According to r2SCAN meta-GGA, Ti$_3$Si$_2$ (P4/mbm) has a magnetic moment of 0.0 μB/atom.

At the r2SCAN+rVV10 level, the PtSe$_2$(0001)/BaSe(100) interface shows a shortest interatomic distance across the interface of 3.46 Å and an interface dipole of 0.874 eV.

According to r2SCAN+rVV10, the Pt$_3$Te$_4$(0001)/MgO$_2$H$_2$(0001) interface has a shortest interatomic distance across the interface of 2.70 Å and an interface dipole of 0.355 eV.

According to r2SCAN+rVV10, Ir(001) deposited on HfO$_2$(210) (polar orthorhombic hafnia type) has an equilibrium interfacial distance d$_0$ of 2.08 Å.

According to r2SCAN+rVV10 with HSE06 band edges, GaBO$_3$(10$\bar{1}$1) covered by LiI(100) has a valence band offset ΔE$_v$ (positive if lower in GaBO$_3$) of 3.30 eV and a conduction band offset ΔE$_c$ (positive if lower in GaBO$_3$) of 1.96 eV.

According to r2SCAN+rVV10, the In(110)/SnO$_2$(100) interface, coincidence cell 4 (remark: this method failed a lab check: work of separation) has a work of separation (WoS) of 1.02 J/m^2.

At the r2SCAN+rVV10 with HSE06 band edges level, Fm-3m CeO2(111) on P63/mmc BN(0001) shows a valence band offset ΔE$_v$ (positive if lower in BN) of -1.34 eV and a conduction band offset ΔE$_c$ (positive if lower in BN) of -3.38 eV.

According to r2SCAN+rVV10, the Ta$_3$N$_5$(110)/AlGa$_3$N$_4$(010) [wurtzite (11-20)] interface has a work of separation (WoS) of 1.78 J/m^2, a shortest interatomic distance across the interface of 1.93 Å and an interface dipole of -0.429 eV.